Calculated properties

Calculations on perovskite BaTiO3 with 5 Sn for Ti in 8 formula units (one quasi-random cell, stress-free) with r²SCAN+rVV10 (remark: not checked against measurements) yield a ΔE vs. 0.375 BaTiO<sub>3</sub> (perovskite) + 0.625 BaSnO<sub>3</sub> (perovskite) of -3.0 meV per formula unit.